Calculated properties

r²SCAN+rVV10 run on polar orthorhombic (Pca21) HfO2 with Ca on 3.12% of the cation sites and compensating vacancies on 1.56% of the O sites, (111) film at 0% biaxial strain, one quasi-random Hf31CaO63 cell (remark: not checked against measurements) finished: a-axis lattice constant = 5.235 Å, b = 5.025 Å, lattice parameter c = 5.063 Å
DFT-r2SCAN run on wurtzite ZnO with Mg on 25% of the cation sites, with the dopants filling whole columns along c, stress-free, Zn36Mg12O48 cell (remark: not checked against measurements) finished: a-axis lattice constant = 3.244 Å, lattice parameter c = 5.184 Å